formula, case, theory, remark, Arrhenius activation energy of the reaction from the adsorbed state (250 °C) [eV], log10 of the rate constant of the reaction from the adsorbed state in s⁻¹ (250 °C), log10 of the reverse rate constant in s⁻¹ (250 °C), log10 of the reaction probability per collision (250 °C)
non-crystalline SiO2 with 4.1 surface OH groups per square nanometer, "reaction O-H* + MoCp2H2 → O-MoH(C5H5)2* + H2 (MoCp2H2 = bis(cyclopentadienyl)dihydridomolybdenum) at a full inhibitor layer of bis(dimethylamino)dimethylsilane (bound by SiMe2(NMe2)2 + H* → SiC4H12N* + C2H7N; 2.1 per nm²), less one molecule per cell,, surface cell area 1.45 nm², p = 10 Pa", transition-state theory on HSE06-D3(BJ)//r2SCAN+rVV10, not checked against measurements; a spectator ligand has slipped on or left its metal; includes a rearrangement of the surface; one patch of a glass that a learned potential made; the reference layer relaxed to a lower form; the slab has a lower form; with estimated vibrations, 2.72, -13.5, -9.4, -23.2